Simulation summary

According to r2SCAN, an O atom (bonded to 3 In and 1 Zn; 2.68 Å from the defect) at an O vacancy (charge 0; the missing O was bonded to 2 In and 1 Ga; nearest metals In at 1.7 Å, In at 1.9 Å, Ga at 2.6 Å, Ga at 3.1 Å and Ga at 3.4 Å) in In-Ga-Zn oxide (amorphous, 3:2:1 metal atomic ratio) (remark: not checked against measurements; a learned potential made the glass; with the core hole its sign may differ) has an initial-state O 1s core-level shift (CLS) from the mean O binding energy in the defect-free film of -0.33 eV and an initial-state ΔBE(O 1s) vs. the same atom without the defect of -0.07 eV. According to r2SCAN, an O atom (bonded to 2 In and 2 Ga; 2.38 Å from the defect) at interstitial H (charge -1; as H on metal; nearest metals Ga at 1.7 Å, In at 2.2 Å, In at 2.8 Å, Ga at 2.9 Å and Ga at 3.1 Å) in a-In-Ga-O (cation ratio In:Ga = 2:1) (remark: not checked against measurements; a learned potential made the glass; the structure isn't a minimum in HSE06; usually not the lowest form at this charge; without the cell's charged background, about 0.2 eV higher per unit of positive charge; with the core hole its sign may differ) has an initial-state O 1s core-level shift (CLS) from the mean O binding energy in the defect-free film of -0.03 eV and an initial-state ΔBE(O 1s) vs. the same atom without the defect of 0.04 eV. According to r2SCAN, an O atom (bonded to 2 Ga and 1 Zn; 3.49 Å from the defect) at an O vacancy (charge +2; the missing O was bonded to 3 Ga; nearest metals Ga at 2.7 Å, Ga at 2.7 Å, Ga at 3.3 Å, Zn at 3.3 Å and Ga at 3.3 Å) in a-Ga-Zn-O (cation ratio Ga:Zn = 2:1) (remark: not checked against measurements; a learned potential made the glass; without the cell's charged background, about 0.2 eV higher per unit of positive charge; with the core hole its sign may differ) has an initial-state O 1s core-level shift (CLS) from the mean O binding energy in the defect-free film of -0.33 eV and an initial-state ΔBE(O 1s) vs. the same atom without the defect of -0.12 eV. At the r2SCAN level, an O atom (bonded to 3 In, 1 Ga and 1 Zn; 3.43 Å from the defect) at an O vacancy holding one H (charge -1; as H on metal; the missing O was bonded to 4 In; nearest metals In at 2.1 Å, In at 2.1 Å, In at 2.5 Å, In at 2.6 Å and In at 2.8 Å) in In-Ga-Zn oxide (amorphous, 3:1:1 metal atomic ratio) (remark: not checked against measurements; a learned potential made the glass; it may ionize in a larger cell; metals trap two of the electrons, and in HSE06 such forms are almost never as stable as charge +1; without the cell's charged background, about 0.2 eV higher per unit of positive charge; with the core hole its sign may differ) shows an initial-state O 1s core-level shift (CLS) from the mean O binding energy in the defect-free film of 0.01 eV and an initial-state ΔBE(O 1s) vs. the same atom without the defect of -0.08 eV. According to r2SCAN, an O atom (neighbours In at 2.18 Å (which has 6 O), In at 2.19 Å (5 O), In at 2.21 Å (5 O), In at 2.36 Å (5 O); 3.35 Å from the defect) at an O vacancy holding one H (charge +1; as H on metal; the missing O was bonded to 1 In and 2 Zn; nearest metals Zn at 1.8 Å, Zn at 1.9 Å, In at 2.0 Å, In at 3.2 Å and In at 3.7 Å) in amorphous In-Zn oxide (In:Zn = 5:1) (remark: not checked against measurements; a learned potential made the glass; without the cell's charged background, about 0.2 eV higher per unit of positive charge; with the core hole its sign may differ) has an initial-state O 1s core-level shift (CLS) from the mean O binding energy in the defect-free film of 0.44 eV and an initial-state ΔBE(O 1s) vs. the same atom without the defect of 0.33 eV. According to r2SCAN, an O atom (bonded to 4 Zn; 2.98 Å from the defect) at two interstitial H from a split H2 (charge 0; as one H on metal and a hydroxyl; the metals nearest to either H are Zn at 1.6 Å, Zn at 1.7 Å, Zn at 2.5 Å, Zn at 2.5 Å and In at 2.7 Å) in a-In-Zn-O (cation ratio In:Zn = 1:3) (remark: not checked against measurements; a learned potential made the glass; includes a lasting rearrangement of the glass; with the core hole its sign may differ) has an initial-state O 1s core-level shift (CLS) from the mean O binding energy in the defect-free film of 0.41 eV and an initial-state ΔBE(O 1s) vs. the same atom without the defect of -0.01 eV. At the r2SCAN level, an O atom (bonded to 1 In and 2 Ga; to 2 In and 2 Ga without the defect; 3.31 Å from the defect) at an O vacancy (charge +2; the missing O was bonded to 3 Ga; nearest metals Ga at 1.6 Å, Ga at 2.1 Å, Ga at 2.7 Å, Ga at 2.7 Å and In at 3.2 Å) in a-InGaZnO4 model prepared by cooling at 3 K/ps (remark: not checked against measurements; a learned potential made the glass; includes a lasting rearrangement of the glass; without the cell's charged background, about 0.2 eV higher per unit of positive charge; with the core hole its sign may differ) shows an initial-state O 1s core-level shift (CLS) from the mean O binding energy in the defect-free film of 0.66 eV and an initial-state ΔBE(O 1s) vs. the same atom without the defect of -0.06 eV. At the r2SCAN level, an O atom (bonded to 4 In; 2.74 Å from the defect) at an O vacancy with one H 4.1 Å away (charge -1; as H on metal; the missing O was bonded to 3 In and 1 Ga; the metals nearest to the vacant site are In at 1.6 Å, In at 1.7 Å, In at 2.5 Å, In at 3.3 Å and In at 3.4 Å) in amorphous In-Ga-Zn oxide (In:Ga:Zn = 4:1:1) (remark: not checked against measurements; a learned potential made the glass; it may ionize in a larger cell; metals trap two of the electrons, and in HSE06 such forms are almost never as stable as charge +1; without the cell's charged background, about 0.2 eV higher per unit of positive charge; with the core hole its sign may differ) shows an initial-state O 1s core-level shift (CLS) from the mean O binding energy in the defect-free film of 0.21 eV and an initial-state ΔBE(O 1s) vs. the same atom without the defect of 0.39 eV. According to r2SCAN, an O atom (bonded to 3 In and 1 Zn; 3.44 Å from the defect) at an O vacancy (charge 0; the missing O was bonded to 4 In; nearest metals In at 1.4 Å, In at 2.0 Å, In at 2.4 Å, In at 2.8 Å and Zn at 3.7 Å) in amorphous In-Zn oxide (In:Zn = 2:1) (remark: not checked against measurements; a learned potential made the glass; with the core hole its sign may differ) has an initial-state O 1s core-level shift (CLS) from the mean O binding energy in the defect-free film of -0.16 eV and an initial-state ΔBE(O 1s) vs. the same atom without the defect of 0.01 eV. According to r2SCAN, an O atom (bonded to 3 Ga; 2.68 Å from the defect) at interstitial H (charge +1; as a hydroxyl; nearest metals Ga at 2.3 Å, Ga at 2.4 Å, Ga at 2.7 Å, Ga at 2.7 Å and Ga at 3.0 Å) in Ga2O3 with an amorphous structure (remark: not checked against measurements; a learned potential made the glass; without the cell's charged background, about 0.2 eV higher per unit of positive charge; with the core hole its sign may differ) has an initial-state O 1s core-level shift (CLS) from the mean O binding energy in the defect-free film of 0.28 eV and an initial-state ΔBE(O 1s) vs. the same atom without the defect of 0.09 eV. According to r2SCAN, an O atom (bonded to 1 Ga and 3 Zn; 2.94 Å from the defect) at an O vacancy (charge +2; the missing O was bonded to 1 Ga and 3 Zn; nearest metals Zn at 2.2 Å, Zn at 2.4 Å, Zn at 2.8 Å, Ga at 2.9 Å and Ga at 3.1 Å) in a-Ga-Zn-O (cation ratio Ga:Zn = 1:5) (remark: not checked against measurements; a learned potential made the glass; includes a lasting rearrangement of the glass; without the cell's charged background, about 0.2 eV higher per unit of positive charge; with the core hole its sign may differ) has an initial-state O 1s core-level shift (CLS) from the mean O binding energy in the defect-free film of 0.66 eV and an initial-state ΔBE(O 1s) vs. the same atom without the defect of 0.41 eV. According to r2SCAN, an O atom (bonded to 1 Ga and 2 Zn; 2.77 Å from the defect) at an O vacancy (charge +2; the missing O was bonded to 2 Ga and 2 Zn; nearest metals Zn at 2.1 Å, Ga at 2.5 Å, Ga at 2.6 Å, Ga at 2.6 Å and Zn at 2.7 Å) in a-Ga-Zn-O (cation ratio Ga:Zn = 1:2) (remark: not checked against measurements; a learned potential made the glass; without the cell's charged background, about 0.2 eV higher per unit of positive charge; with the core hole its sign may differ) has an initial-state O 1s core-level shift (CLS) from the mean O binding energy in the defect-free film of -0.55 eV and an initial-state ΔBE(O 1s) vs. the same atom without the defect of -0.25 eV. At the r2SCAN level, an O atom (bonded to 1 In and 2 Ga; 3.43 Å from the defect) at an O vacancy holding one H (charge -1; as H on metal; the missing O was bonded to 1 In, 1 Ga and 2 Zn; nearest metals Zn at 1.9 Å, Zn at 2.0 Å, Ga at 2.2 Å, In at 2.2 Å and Ga at 3.4 Å) in In-Ga-Zn oxide (amorphous, 1:4:1 metal atomic ratio) (remark: not checked against measurements; a learned potential made the glass; metals trap two of the electrons, and in HSE06 such forms are almost never as stable as charge +1; includes a lasting rearrangement of the glass; without the cell's charged background, about 0.2 eV higher per unit of positive charge; with the core hole its sign may differ) shows an initial-state O 1s core-level shift (CLS) from the mean O binding energy in the defect-free film of 0.07 eV and an initial-state ΔBE(O 1s) vs. the same atom without the defect of -0.05 eV. At the r2SCAN level, an O atom (bonded to 3 In; 3.26 Å from the defect) at interstitial H (charge -1; as a hydroxyl; nearest metals In at 2.5 Å, In at 2.6 Å, In at 2.8 Å, In at 3.0 Å and In at 3.3 Å) in a-In-Ga-O (cation ratio In:Ga = 3:1) (remark: not checked against measurements; a learned potential made the glass; it may ionize in a larger cell; metals trap two of the electrons, and in HSE06 such forms are almost never as stable as charge +1; without the cell's charged background, about 0.2 eV higher per unit of positive charge; with the core hole its sign may differ) shows an initial-state O 1s core-level shift (CLS) from the mean O binding energy in the defect-free film of -0.16 eV and an initial-state ΔBE(O 1s) vs. the same atom without the defect of 0.33 eV. At the r2SCAN level, an O atom (bonded to 2 In and 1 Zn; 3.55 Å from the defect) at an O vacancy (charge 0; the missing O was bonded to 2 In and 2 Zn; nearest metals Zn at 1.7 Å, In at 1.8 Å, In at 2.1 Å, Zn at 2.3 Å and Zn at 3.0 Å) in amorphous In-Zn oxide (In:Zn = 1:1) (remark: not checked against measurements; a learned potential made the glass; with the core hole its sign may differ) shows an initial-state O 1s core-level shift (CLS) from the mean O binding energy in the defect-free film of -0.39 eV and an initial-state ΔBE(O 1s) vs. the same atom without the defect of -0.05 eV. At the PBEsol on HSE06 geometries level, the model's only O atom bonded to three Al and one Hf in the amorphous Al2O3 in a stack of orthorhombic HfO2(100) film on an amorphous Al2O3 substrate (remark: atoms' shifts narrowly missed their lab check; one small model of the interface) shows an O 1s ΔBE (initial state) vs. the a-Al2O3 interior average of 0.42 eV. At the r2SCAN level, an O atom (bonded to 4 Zn; 3.28 Å from the defect) at interstitial H (charge -1; as H on metal; nearest metals Zn at 1.7 Å, Zn at 1.8 Å, Zn at 2.9 Å, Zn at 2.9 Å and In at 3.1 Å) in In-Ga-Zn oxide (amorphous, 5:1:6 metal atomic ratio) (remark: not checked against measurements; a learned potential made the glass; usually not the lowest form at this charge; without the cell's charged background, about 0.2 eV higher per unit of positive charge; with the core hole its sign may differ) shows an initial-state O 1s core-level shift (CLS) from the mean O binding energy in the defect-free film of -0.02 eV and an initial-state ΔBE(O 1s) vs. the same atom without the defect of -0.09 eV. At the r2SCAN level, an O atom (bonded to 1 Ga and 2 Zn; 3.06 Å from the defect) at an O vacancy (charge +2; the missing O was bonded to 1 Ga and 3 Zn; nearest metals Zn at 2.2 Å, Zn at 2.3 Å, Zn at 2.3 Å, Ga at 2.7 Å and Zn at 3.2 Å) in In-Ga-Zn oxide (amorphous, 1:1:2 metal atomic ratio) (remark: not checked against measurements; a learned potential made the glass; without the cell's charged background, about 0.2 eV higher per unit of positive charge; with the core hole its sign may differ) shows an initial-state O 1s core-level shift (CLS) from the mean O binding energy in the defect-free film of 0.00 eV and an initial-state ΔBE(O 1s) vs. the same atom without the defect of 0.46 eV. At the r2SCAN level, an O atom (bonded to 1 In and 2 Ga; to 1 In, 2 Ga and 1 Zn without the defect; 2.37 Å from the defect) at an O vacancy (charge +2; the missing O was bonded to 1 In and 2 Ga; nearest metals In at 1.9 Å, Ga at 2.5 Å, Ga at 2.6 Å, Ga at 3.0 Å and Ga at 3.3 Å) in amorphous In-Ga-Zn oxide (In:Ga:Zn = 2:3:1) (remark: not checked against measurements; a learned potential made the glass; without the cell's charged background, about 0.2 eV higher per unit of positive charge; with the core hole its sign may differ) shows an initial-state O 1s core-level shift (CLS) from the mean O binding energy in the defect-free film of 0.25 eV and an initial-state ΔBE(O 1s) vs. the same atom without the defect of 0.29 eV. According to r2SCAN, an O atom (bonded to 2 In and 1 Zn; to 2 In and 2 Zn without the defect; 3.18 Å from the defect) at an O vacancy (charge +2; the missing O was bonded to 1 In, 1 Ga and 2 Zn; nearest metals Zn at 2.6 Å, In at 2.6 Å, Ga at 2.7 Å, Zn at 2.8 Å and Ga at 3.2 Å) in In-Ga-Zn oxide (amorphous, 1:1:4 metal atomic ratio) (remark: not checked against measurements; a learned potential made the glass; without the cell's charged background, about 0.2 eV higher per unit of positive charge; with the core hole its sign may differ) has an initial-state O 1s core-level shift (CLS) from the mean O binding energy in the defect-free film of -0.02 eV and an initial-state ΔBE(O 1s) vs. the same atom without the defect of -0.54 eV. At the r2SCAN level, an O atom (bonded to 3 Ga; 3.76 Å from the defect) at interstitial H (charge -1; as H on metal; nearest metals In at 1.8 Å, In at 2.0 Å, Ga at 2.7 Å, Ga at 2.9 Å and Ga at 3.0 Å) in amorphous In-Ga oxide (In:Ga = 1:2) (remark: not checked against measurements; a learned potential made the glass; usually not the lowest form at this charge; without the cell's charged background, about 0.2 eV higher per unit of positive charge; with the core hole its sign may differ) shows an initial-state O 1s core-level shift (CLS) from the mean O binding energy in the defect-free film of -0.12 eV and an initial-state ΔBE(O 1s) vs. the same atom without the defect of -0.05 eV. According to r2SCAN, an O atom (bonded to 3 Ga; 3.78 Å from the defect) at interstitial H (charge +1; as a hydroxyl; nearest metals Ga at 2.4 Å, Ga at 2.5 Å, Ga at 2.6 Å, Ga at 3.0 Å and Ga at 3.4 Å) in amorphous In-Ga oxide (In:Ga = 1:5) (remark: not checked against measurements; a learned potential made the glass; without the cell's charged background, about 0.2 eV higher per unit of positive charge; with the core hole its sign may differ) has an initial-state O 1s core-level shift (CLS) from the mean O binding energy in the defect-free film of 0.48 eV and an initial-state ΔBE(O 1s) vs. the same atom without the defect of 0.15 eV. According to r2SCAN, an O atom (bonded to 2 Ga and 1 Zn; 2.76 Å from the defect) at an O vacancy holding one H (charge -1; as H on metal; the missing O was bonded to 1 Ga and 3 Zn; nearest metals Zn at 1.7 Å, Ga at 1.7 Å, Zn at 1.8 Å, Zn at 2.1 Å and Zn at 3.7 Å) in a-Ga-Zn-O (cation ratio Ga:Zn = 1:1) (remark: not checked against measurements; a learned potential made the glass; it may ionize in a larger cell; metals trap two of the electrons; without the cell's charged background, about 0.2 eV higher per unit of positive charge; with the core hole its sign may differ) has an initial-state O 1s core-level shift (CLS) from the mean O binding energy in the defect-free film of 0.05 eV and an initial-state ΔBE(O 1s) vs. the same atom without the defect of -0.13 eV. At the r2SCAN level, an O atom (bonded to 3 In and 1 Zn; 3.27 Å from the defect) at an O vacancy (charge 0; the missing O was bonded to 2 In and 2 Zn; nearest metals Zn at 1.4 Å, In at 1.8 Å, Zn at 1.9 Å, In at 2.5 Å and In at 3.5 Å) in In-Ga-Zn oxide (amorphous, 2:1:3 metal atomic ratio) (remark: not checked against measurements; a learned potential made the glass; with the core hole its sign may differ) shows an initial-state O 1s core-level shift (CLS) from the mean O binding energy in the defect-free film of 0.54 eV and an initial-state ΔBE(O 1s) vs. the same atom without the defect of -0.19 eV. According to r2SCAN, an O atom (bonded to 3 In and 1 Zn; 3.53 Å from the defect) at an O vacancy holding two H (charge 0; as two H on metals; the missing O was bonded to 2 In and 1 Ga; nearest metals In at 1.8 Å, In at 2.1 Å, Ga at 2.9 Å, In at 3.2 Å and In at 3.5 Å) in amorphous In-Ga-Zn oxide (In:Ga:Zn = 10:1:1) (remark: not checked against measurements; a learned potential made the glass; with the core hole its sign may differ) has an initial-state O 1s core-level shift (CLS) from the mean O binding energy in the defect-free film of -0.19 eV and an initial-state ΔBE(O 1s) vs. the same atom without the defect of 0.06 eV. According to r2SCAN, an O atom (bonded to 1 In and 3 Zn; 2.91 Å from the defect) at an O vacancy holding one H (charge +1; as H on metal; the missing O was bonded to 3 In and 2 Zn; nearest metals Zn at 1.9 Å, In at 2.1 Å, In at 2.5 Å, In at 2.7 Å and Zn at 2.7 Å) in a-In-Zn-O (cation ratio In:Zn = 1:2) (remark: not checked against measurements; a learned potential made the glass; without the cell's charged background, about 0.2 eV higher per unit of positive charge; with the core hole its sign may differ) has an initial-state O 1s core-level shift (CLS) from the mean O binding energy in the defect-free film of 0.00 eV and an initial-state ΔBE(O 1s) vs. the same atom without the defect of -0.07 eV. At the r2SCAN level, an O atom (bonded to 1 In and 3 Ga; 3.90 Å from the defect) at interstitial H (charge +1; as a hydroxyl; nearest metals Ga at 2.4 Å, In at 2.6 Å, In at 2.6 Å, In at 2.7 Å and In at 2.9 Å) in a-In-Ga-O (cation ratio In:Ga = 1:1) (remark: not checked against measurements; a learned potential made the glass; without the cell's charged background, about 0.2 eV higher per unit of positive charge; with the core hole its sign may differ) shows an initial-state O 1s core-level shift (CLS) from the mean O binding energy in the defect-free film of -0.36 eV and an initial-state ΔBE(O 1s) vs. the same atom without the defect of 0.08 eV. According to r2SCAN, an O atom (bonded to 3 Ga; 2.35 Å from the defect) at interstitial H (charge -1; as H on metal; nearest metals Zn at 1.7 Å, Ga at 1.7 Å, Ga at 2.6 Å, Ga at 2.6 Å and Ga at 3.3 Å) in amorphous Ga-Zn oxide (Ga:Zn = 5:1) (remark: not checked against measurements; a learned potential made the glass; usually not the lowest form at this charge; without the cell's charged background, about 0.2 eV higher per unit of positive charge; with the core hole its sign may differ) has an initial-state O 1s core-level shift (CLS) from the mean O binding energy in the defect-free film of 0.59 eV and an initial-state ΔBE(O 1s) vs. the same atom without the defect of -0.36 eV. At the r2SCAN level, an O atom (bonded to 1 Ga and 3 Zn; 3.22 Å from the defect) at an O vacancy with one H 2.9 Å away (charge -1; as H on metal; the missing O was bonded to 1 Ga and 3 Zn; the metals nearest to the vacant site are Zn at 1.7 Å, Ga at 1.7 Å, Zn at 1.7 Å, Zn at 2.6 Å and Zn at 2.9 Å) in In-Ga-Zn oxide (amorphous, 1:3:6 metal atomic ratio) (remark: not checked against measurements; a learned potential made the glass; metals trap two of the electrons, and in HSE06 such forms are almost never as stable as charge +1; without the cell's charged background, about 0.2 eV higher per unit of positive charge; with the core hole its sign may differ) shows an initial-state O 1s core-level shift (CLS) from the mean O binding energy in the defect-free film of 0.63 eV and an initial-state ΔBE(O 1s) vs. the same atom without the defect of -0.05 eV. According to r2SCAN, an O atom (bonded to 2 In and 2 Ga; 3.92 Å from the defect) at an O vacancy holding two H (charge +2; as one H on metal and a hydroxyl; the missing O was bonded to 4 In; nearest metals In at 2.1 Å, In at 2.3 Å, In at 2.3 Å, In at 2.6 Å and Ga at 3.5 Å) in amorphous In-Ga-Zn oxide (In:Ga:Zn = 3:1:2) (remark: not checked against measurements; a learned potential made the glass; without the cell's charged background, about 0.2 eV higher per unit of positive charge; with the core hole its sign may differ) has an initial-state O 1s core-level shift (CLS) from the mean O binding energy in the defect-free film of 0.21 eV and an initial-state ΔBE(O 1s) vs. the same atom without the defect of 0.10 eV. According to r2SCAN, an O atom (bonded to 2 In and 1 Ga; to 3 In and 1 Ga without the defect; 2.68 Å from the defect) at an O vacancy holding two H (charge +2; as one H on metal and a hydroxyl; the missing O was bonded to 1 In, 2 Ga and 1 Zn; nearest metals Ga at 1.7 Å, Zn at 2.0 Å, In at 2.2 Å, Ga at 2.9 Å and In at 3.8 Å) in In-Ga-Zn oxide (amorphous, 2:1:1 metal atomic ratio) (remark: not checked against measurements; a learned potential made the glass; without the cell's charged background, about 0.2 eV higher per unit of positive charge; with the core hole its sign may differ) has an initial-state O 1s core-level shift (CLS) from the mean O binding energy in the defect-free film of 0.17 eV and an initial-state ΔBE(O 1s) vs. the same atom without the defect of 0.18 eV. At the r2SCAN level, an O atom (bonded to 1 In, 1 Ga and 1 Zn; 2.03 Å from the defect) at interstitial H (charge -1; as a hydroxyl; nearest metals Zn at 2.2 Å, Ga at 2.2 Å, In at 2.7 Å, Zn at 2.8 Å and Ga at 3.1 Å) in In-Ga-Zn oxide (amorphous, 1:2:1 metal atomic ratio) (remark: not checked against measurements; a learned potential made the glass; metals trap two of the electrons, and in HSE06 such forms are almost never as stable as charge +1; without the cell's charged background, about 0.2 eV higher per unit of positive charge; with the core hole its sign may differ) shows an initial-state O 1s core-level shift (CLS) from the mean O binding energy in the defect-free film of -0.11 eV and an initial-state ΔBE(O 1s) vs. the same atom without the defect of 0.20 eV.